Simulation summary

hexagonal CdCuGd (P$\bar{6}$2m), (10$\bar{1}$0) surface plane, thickness t = 6.4 Å
functional: PBEsol
average nearest-neighbor distance ⟨d$_{NN}$⟩: 2.758 Å
extent of the slab's atomic coordinates along the surface normal: 4.953 Å
shortest nearest-neighbor distance: 2.659 Å

tetragonal PtMo (P4/mmm), (1 0 1) surface plane, thickness t = 4.5 Å
functional: r²SCAN+SOC
remark: doubtful
electronic DOS in a window of about ±0.2 eV centered on the Fermi energy: 1.094 states/eV per atom

orthorhombic Fe$_{2}$Zr$_{4}$As$_{3}$ (Amm2)
functional: PET-OMat-S (machine-learned potential)
V/N: 17.3 A^3/atom

Ag5BiTe6 (C2/m)
functional: SCAN+rVV10
electronic DOS in a window of about ±0.4 eV centered on the Fermi energy: 0.522 states/eV per atom

monoclinic Ca$_{6}$SeS$_{5}$ (C2/m)
functional: PBEsol
B$_{0}$: 60 GPa

LiAg3Cu2P2S8 (C2)
functional: PBEsol
remark: doubtful
reciprocal of the direction-averaged inverse hole effective mass: 1.114 mₑ

tetragonal AgLiCl$_{2}$ (P$\bar{4}$m2), substitutional Te impurity at the Cl site (Te$_{\mathrm{Cl}}$), 1 out of 16
functional: r²SCAN+D4
calculated maximum gap around the Fermi energy: 1.638 eV
calculated energy gap between occupied and unoccupied states: 0.724 eV

trigonal Al$_{6}$PdGe$_{2}$ (P31m), neutral Ge-on-Al antisite (Ge$_{\mathrm{Al}}$) (11-fold site), 27 atoms per supercell, pure elements as reference
functional: PBEsol
E$_{f}$: 0.38 eV

tetragonal Cu$_{2}$CdGeS$_{4}$ (copper cadmium germanium sulfide) (I$\bar{4}$2m)
functional: r2SCAN
formation energy per atom: -0.53 eV/atom

cubic AlCo$_{2}$Mo (Fm$\bar{3}$m), (1 1 0) surface plane, thickness t = 8.2 Å
functional: PBEsol+DMFT
long-time d-shell moment in the paramagnet (maximum over sites): 0.591 Bohr magnetons
highest instantaneous on-site magnetic moment of the d electrons: 1.847 Bohr magnetons
quasiparticle mass enhancement 1/Z: 1.796

cesium sodium iron chloride double perovskite, (1 1 0) surface plane, thickness t = 7.3 Å
functional: r²SCAN+rVV10
net magnetization: 0.50 μ_B/atom

orthorhombic ZrI$_{2}$Cl (Ama2), substitutional Ta impurity at the Zr site (Ta$_{\mathrm{Zr}}$), 1 out of 8
functional: r²SCAN+D3(BJ)
substitution energy: 3.03 eV

monoclinic Sb$_{6}$S$_{2}$Se$_{2}$Te$_{5}$ (C2/m), two-dimensional structure, 2 monolayers
functional: rVV10
E$_{vac}$ − E$_{VBM}$: 5.20 eV

trigonal AlW$_{2}$ (P$\bar{3}$m1), (11$\bar{2}$0) surface plane, thickness t = 8.9 Å
functional: r2SCAN
average nearest-neighbor distance ⟨d$_{NN}$⟩: 2.618 Å
extent of the slab's atomic coordinates along the surface normal: 6.810 Å
shortest nearest-neighbor distance: 2.568 Å

monoclinic In$_{7}$Au$_{2}$Sr$_{3}$ (C2/m), (1 0 0) surface plane, thickness t = 10.0 Å
functional: PBEsol
work function Φ: 3.48 eV

trigonal AlGa$_{4}$ScN$_{6}$ (P3m1), neutral Sc-on-Ga antisite (Sc$_{\mathrm{Ga}}$) (site 1 of 4), 36 atoms per supercell, pure elements as reference
functional: HSE06
E$_{f}$: -2.14 eV